Computed values

| Formula | Space group | Method | Remark | Energy of mixing ΔE_mix (reference states: Sc₂O₃ and La₂O₃, both in space group C2/m) [meV/atom] |
|---|---|---|---|---|
| La4Sc2O9 | Cm | r²SCAN+SOC | doubtful: it includes the strain energy of another functional's geometry | 66.25 |